First-principles data

| formula | symmetry | functional | B_0 [GPa] | measured |
|---|---|---|---|---|
| ordered Ga0.5In0.5Sb | No. 156 | PET-OMAD-S (machine-learned potential) | 44 | - |
| Hf2NbMoN4 | No. 156 | PET-OMat-S (machine-learned potential) | 266 | - |
| Ba2Si | No. 225 | BLYP+D3(BJ) | 25 | - |
| Ag2ScAlO4 | P-3m1 | revPBE | 125 | - |
| Al3BSb2As2 | No. 25 | PBEsol | 70 | - |
| RuCoNiSi6 | No. 107 | SevenNet-0 (machine-learned potential) | 155 | - |
| cubic Li2S | - | PBE+D4 | 44 | bulk modulus 52 GPa |
| Sc2GaAl2N5 | No. 166 | PET-MAD-S 1.6+D3(BJ) (machine-learned potential) | 239 | - |
| ordered W0.25Mo0.75S2 | No. 25 | PET-MAD-S 1.6+D3(BJ) (machine-learned potential) | 63 | - |
| Li7Mg | No. 187 | PBEsol | 16 | - |
| SnSi5C2Ge4 | No. 6 | PET-OMAD-S (machine-learned potential) | 75 | - |
| Cu | - | rVV10 | 137 | bulk modulus 142 GPa (isothermal) |